| Compound | Space group | Case | Theory | Computed band gap [eV] |
|---|---|---|---|---|
| rhombohedral In2CoNiSb2 | R3m, rhombohedral | (10-10) in-plane biaxial strain of +1%, no out-of-plane cell relaxation | hybrid DFT (HSE06) | 0.00 |